[HSE06 ΔSCF on r²SCAN+rVV10 geometries] hydroxylated α-cristobalite SiO₂(101) (single silanols, 4.9 OH/nm²), C atom (in C6H14O3V; bonded to 3 H and C; one of 4 alike) of the adsorbed product of the step O-H* + VO(OiPr)3 → O-VO(OiPr)2* + iPrOH, at a coverage of 0.61/nm² (remark: not checked against measurements; the product may have lower forms): core-level C 1s binding-energy shift (relative to C bonded to 3 H and C in gaseous VO(OiPr)3) = 0.19 eV
[r²SCAN ΔSCF on r²SCAN+rVV10 geometries] Ru(0001)-(2×2) with 0.25 ML of O in hcp sites, C atom (bonded to 3 H and C; C-C 1.53 Å) of intact adsorbed SiMe3(NEt2), at a coverage of 0.99/nm² (remark: not checked against measurements): core-level C 1s binding-energy shift (relative to C bonded to 3 H and C in gaseous SiMe3(NEt2), after adding the adsorbate-free surface's work function) = -0.77 eV, initial-state part of the C 1s shift (relative to C bonded to 3 H and C in gaseous SiMe3(NEt2), after adding the adsorbate-free surface's work function) = 1.69 eV, final-state (screening) part of the C 1s shift (relative to C bonded to 3 H and C in gaseous SiMe3(NEt2), after adding the adsorbate-free surface's work function) = -2.46 eV
[HSE06 ΔSCF on r²SCAN+rVV10 geometries] amorphous Al₂O₃ surface at a coverage of 7.2 F atoms per nm², C atom (bonded to 3 H and N; one of 2 alike) of intact adsorbed HNMe2, at a coverage of 0.90/nm² (remark: not checked against measurements; one small patch, and a learned potential made the glass; the surface is metastable, as it has a lower form): core-level C 1s binding-energy shift (relative to C bonded to 3 H and N in gaseous HNMe2) = 1.09 eV
[r²SCAN ΔSCF on r²SCAN+rVV10 geometries] amorphous HfO2 with 6.7 OH per nm², C atom (in C3H7Cl2Si; bonded to 2 H and 2 C) of reacted Si(nPr)Cl3 (split into C3H7Cl2Si (on O) and Cl (on Hf)), coverage 0.84 per nm² (remark: not checked against measurements; one small patch, and a learned potential made the glass; other products may be lower): core-level C 1s binding-energy shift (relative to C bonded to 2 H and 2 C in gaseous Si(nPr)Cl3) = -1.46 eV, initial-state part of the C 1s shift (relative to C bonded to 2 H and 2 C in gaseous Si(nPr)Cl3) = -0.76 eV, final-state (screening) part of the C 1s shift (relative to C bonded to 2 H and 2 C in gaseous Si(nPr)Cl3) = -0.70 eV
[PBEsol ΔSCF on r²SCAN+rVV10 geometries] Si(100)-(2×1) with the dangling bond of every dimer atom saturated by one H, C atom (in COS; bonded to O and S, and to Si of the surface) of reacted COS (inserted into a surface Si-Si bond), at a coverage of 0.85/nm² (remark: not checked against measurements; other products may be lower; less sure, as electrons probably drifted into a level that the hole pulls down): C 1s BE shift (ref. C bound to O and S in COS gas) = -4.09 eV